DFT results

Within DFT-PBEsol, diffusion of Al-site Mn via Al vacancies in Al (Fm-3m) (path: the lowest for long-range travel) (remark: a rival form or path lies close; this method missed its lab check) is found to have a lowest principal value of the saddle's elastic dipole less the ground state's orientation average (positive if it expands the crystal) of 0.2 eV, a middle principal value of the saddle's elastic dipole less the ground state's orientation average (positive if it expands the crystal) of 4.4 eV and a highest principal value of the saddle's elastic dipole less the ground state's orientation average (positive if it expands the crystal) of 7.9 eV.
Diffusion of O-site N via O vacancies in MgO (Fm-3m) (path: the lowest for long-range travel, charge +1) was studied in DFT-PBEsol (remark: a rival form or path lies close; not checked against measurements), where its lowest principal value of the saddle's elastic dipole less the ground state's orientation average (positive if it expands the crystal) equals -6.6 eV, its middle principal value of the saddle's elastic dipole less the ground state's orientation average (positive if it expands the crystal) equals -0.3 eV and its highest principal value of the saddle's elastic dipole less the ground state's orientation average (positive if it expands the crystal) equals 17.4 eV.
Cu(i) migration in cubic ZnS (path: the lowest for long-range travel, charge +1) was studied in hybrid DFT (HSE06) (remark: a loosely converged saddle; not checked against measurements), where its lowest principal value of the saddle's elastic dipole less the ground state's orientation average (positive if it expands the crystal) equals -1.3 eV, its middle principal value of the saddle's elastic dipole less the ground state's orientation average (positive if it expands the crystal) equals -1.2 eV and its highest principal value of the saddle's elastic dipole less the ground state's orientation average (positive if it expands the crystal) equals -1.1 eV.
Within DFT-PBEsol, Cu(i) migration in diamond cubic Si (path: the lowest for long-range travel, charge +1) (remark: the same calculation in r2SCAN missed its lab check) is found to have a lowest principal value of the saddle's elastic dipole less the ground state's orientation average (positive if it expands the crystal) of 2.0 eV, a middle principal value of the saddle's elastic dipole less the ground state's orientation average (positive if it expands the crystal) of 2.3 eV and a highest principal value of the saddle's elastic dipole less the ground state's orientation average (positive if it expands the crystal) of 2.3 eV.
P(i) migration in zinc blende GaAs (F-43m) (path: the lowest for long-range travel, charge +1) was studied in DFT (r2SCAN) (remark: a rival form or path lies close; this method missed its lab check), where its lowest principal value of the saddle's elastic dipole less the ground state's orientation average (positive if it expands the crystal) equals -6.3 eV, its middle principal value of the saddle's elastic dipole less the ground state's orientation average (positive if it expands the crystal) equals 0.4 eV and its highest principal value of the saddle's elastic dipole less the ground state's orientation average (positive if it expands the crystal) equals 5.3 eV.
Within DFT-PBEsol, Hf migration by the interstitial mechanism in CuAu-I ordered InGaAs2 (P-4m2) (an ordered alloy, path: the lowest for long-range travel within one plane, charge +2) (remark: a rival form or path lies close; not checked against measurements) is found to have a lowest principal value of the saddle's elastic dipole less the ground state's orientation average (positive if it expands the crystal) of -7.4 eV, a middle principal value of the saddle's elastic dipole less the ground state's orientation average (positive if it expands the crystal) of -5.2 eV and a highest principal value of the saddle's elastic dipole less the ground state's orientation average (positive if it expands the crystal) of -0.9 eV.
Diffusion of La-site Y via La vacancies in A-La2O3 (path: the lowest for long-range travel within one plane, charge -3) was studied in DFT-PBEsol (remark: a rival form or path lies close; an unconfirmed saddle; not checked against measurements), where its lowest principal value of the saddle's elastic dipole less the ground state's orientation average (positive if it expands the crystal) equals -0.5 eV, its middle principal value of the saddle's elastic dipole less the ground state's orientation average (positive if it expands the crystal) equals 1.1 eV and its highest principal value of the saddle's elastic dipole less the ground state's orientation average (positive if it expands the crystal) equals 9.6 eV.
Within DFT-PBEsol, Mn migration by the interstitial mechanism in bixbyite In2O3 (Ia-3) (path: the lowest for long-range travel, charge +2) (remark: the supercell may bias an open shell's anisotropy; not checked against measurements) is found to have a lowest principal value of the saddle's elastic dipole less the ground state's orientation average (positive if it expands the crystal) of -0.1 eV, a middle principal value of the saddle's elastic dipole less the ground state's orientation average (positive if it expands the crystal) of 7.7 eV and a highest principal value of the saddle's elastic dipole less the ground state's orientation average (positive if it expands the crystal) of 9.9 eV.
Mo(i) migration in wurtzite AlN (path: the lowest for long-range travel within one plane, charge +2) was studied in hybrid DFT (HSE06) (remark: the supercell may bias an open shell's anisotropy; not checked against measurements), where its lowest principal value of the saddle's elastic dipole less the ground state's orientation average (positive if it expands the crystal) equals -6.9 eV, its middle principal value of the saddle's elastic dipole less the ground state's orientation average (positive if it expands the crystal) equals 0.6 eV and its highest principal value of the saddle's elastic dipole less the ground state's orientation average (positive if it expands the crystal) equals 7.2 eV.
Within DFT (r2SCAN), Ge(i) migration in 4H-SiC (path: the lowest for long-range travel within one plane, charge 0) (remark: a rival form or path lies close; not checked against measurements) is found to have a lowest principal value of the saddle's elastic dipole less the ground state's orientation average (positive if it expands the crystal) of -21.0 eV, a middle principal value of the saddle's elastic dipole less the ground state's orientation average (positive if it expands the crystal) of -0.8 eV and a highest principal value of the saddle's elastic dipole less the ground state's orientation average (positive if it expands the crystal) of 5.7 eV.
Within DFT-PBEsol, C migration by the interstitial mechanism in HfO2 (Pca21) (path: the lowest for long-range travel along one line, charge -2) (remark: a rival form or path lies close; not checked against measurements) is found to have a lowest principal value of the saddle's elastic dipole less the ground state's orientation average (positive if it expands the crystal) of -2.5 eV, a middle principal value of the saddle's elastic dipole less the ground state's orientation average (positive if it expands the crystal) of 3.6 eV and a highest principal value of the saddle's elastic dipole less the ground state's orientation average (positive if it expands the crystal) of 16.7 eV.
Within DFT-PBEsol, Cr(i) migration in ordered Hf0.5Zr0.5O2 (Pc) (an ordered alloy, path: the lowest for long-range travel along one line, charge 0) (remark: a change of spin could lower the barrier; a rival form or path lies close; the supercell may bias an open shell's anisotropy; not checked against measurements) is found to have a lowest principal value of the saddle's elastic dipole less the ground state's orientation average (positive if it expands the crystal) of -2.9 eV, a middle principal value of the saddle's elastic dipole less the ground state's orientation average (positive if it expands the crystal) of 4.8 eV and a highest principal value of the saddle's elastic dipole less the ground state's orientation average (positive if it expands the crystal) of 14.6 eV.
Diffusion of N-site As via N vacancies in wurtzite GaN (P6_3mc) (path: the lowest for long-range travel, charge +1) was studied in DFT-PBEsol (remark: a rival form or path lies close; not checked against measurements), where its lowest principal value of the saddle's elastic dipole less the ground state's orientation average (positive if it expands the crystal) equals -2.7 eV, its middle principal value of the saddle's elastic dipole less the ground state's orientation average (positive if it expands the crystal) equals 1.6 eV and its highest principal value of the saddle's elastic dipole less the ground state's orientation average (positive if it expands the crystal) equals 16.1 eV.
Fe(i) migration in C (Fd-3m) (path: the lowest for long-range travel, charge +1) was studied in hybrid DFT (HSE06) (remark: the same calculation in r2SCAN missed its lab check), where its lowest principal value of the saddle's elastic dipole less the ground state's orientation average (positive if it expands the crystal) equals -11.6 eV, its middle principal value of the saddle's elastic dipole less the ground state's orientation average (positive if it expands the crystal) equals 5.8 eV and its highest principal value of the saddle's elastic dipole less the ground state's orientation average (positive if it expands the crystal) equals 19.2 eV.
O(i) migration in B1 TiC (path: the lowest for long-range travel) was studied in DFT (r2SCAN) (remark: not checked against measurements), where its lowest principal value of the saddle's elastic dipole less the ground state's orientation average (positive if it expands the crystal) equals 0.7 eV, its middle principal value of the saddle's elastic dipole less the ground state's orientation average (positive if it expands the crystal) equals 6.7 eV and its highest principal value of the saddle's elastic dipole less the ground state's orientation average (positive if it expands the crystal) equals 6.7 eV.
C(i) migration in C-type Sc2O3 (path: the lowest for long-range travel, charge +4) was studied in DFT-PBEsol (remark: a rival form or path lies close; not checked against measurements), where its lowest principal value of the saddle's elastic dipole less the ground state's orientation average (positive if it expands the crystal) equals -8.6 eV, its middle principal value of the saddle's elastic dipole less the ground state's orientation average (positive if it expands the crystal) equals 2.1 eV and its highest principal value of the saddle's elastic dipole less the ground state's orientation average (positive if it expands the crystal) equals 2.7 eV.